Computed values

r2SCAN+rVV10 with HSE06 band edges gives KTbS2 (10-14) [R-3m] with a MgCl2 (0001) [P-3m1] overlayer (remark: 4f levels left out) a ΔEv (MgCl2 relative to KTbS2) of -3.80 eV and a ΔEc (MgCl2 relative to KTbS2) of 0.0626 eV.